DFT results

Crystal, Space group, System, Theory, Remark, Result
wurtzite GaN, P63mc, "B on Ga's site next to P on N's site, charge +1, spin 1/2, about Cs symmetry, nucleus: P with 1 B at 2.15 Å and 3 Ga at 2.25 to 2.26 Å, part of the defect and with the most spin", HSE06 hybrid DFT, this charge is never the stable one, spin-up minus spin-down electron count in the atom's Voronoi cell 0.355 electrons; Ns↑ − Ns↓ in the atom's PAW sphere 0.013 electrons; p contribution to the site's PAW-sphere spin magnetisation 0.237 electrons; d-orbital spin population in the atom's PAW sphere 0.001 electrons
β-Si3N4, P63/m, "C on Si's site next to Hf on Si's site, charge -1, spin 1/2, about Cs symmetry, nucleus: Si with 4 N at 1.73 to 1.78 Å, 2.89 Å from the atom with the most spin, mean of 2 alike", r²SCAN on HSE06 geometries, -, spin-up minus spin-down electron count in the atom's Voronoi cell 0.024 electrons
GaAs, -, "(Be(Ga)–O(As)) defect complex, charge -1, spin 1/2, about Cs symmetry, nucleus: Ga with 4 As at 2.44 to 2.46 Å, 4.06 Å from the atom with the most spin", HSE06 hybrid DFT, this charge is never the stable one, spin-up minus spin-down electron count in the atom's Voronoi cell 0.028 electrons; Ns↑ − Ns↓ in the atom's PAW sphere 0.008 electrons; p contribution to the site's PAW-sphere spin magnetisation 0.013 electrons; d-orbital spin population in the atom's PAW sphere 0.004 electrons
MgO, Fm-3m, "Sc on Mg's site next to Ti on Mg's site, charge +1, spin 1, about C2v symmetry, nucleus: Ti with 6 O at 2.13 to 2.16 Å, part of the defect and with the most spin", r²SCAN on HSE06 geometries, -, spin-up minus spin-down electron count in the atom's Voronoi cell 1.498 electrons